First-principles data

surface reaction MoOI2_ads → MoOI_ads + I_ads on single-crystal Mo(321)
functional: RPBE//rev-vdW-DF2
remark: a bond is so stretched that an adsorbate may be little more than its pieces
activation barrier from the adsorbed reactant: 0.01 eV

surface reaction NH3_ads → NH2_ads + H_ads on single-crystal Rh(211)
functional: RPBE//rev-vdW-DF2
activation barrier from the adsorbed reactant: 0.97 eV
energy of the transition state relative to the gas-phase reactant: 0.26 eV

the reaction CCN* → C2* + N* on Ni/Si-terminated NiSi(111)
functional: RPBE//rev-vdW-DF2
activation barrier from the adsorbed reactant: 1.66 eV

surface reaction PH2_ads → PH_ads + H_ads on single-crystal Ir(111)
functional: rev-vdW-DF2
remark: this method missed its lab check
activation barrier from the adsorbed reactant: 0.25 eV